With HSE06, we obtain for Mg2Cr2O7 in C2/m, No. 12 a largest absolute integrated magnetization in any Cr atomic sphere of 0.95 μB and a largest absolute integrated magnetization in any O atomic sphere of 0.34 μB.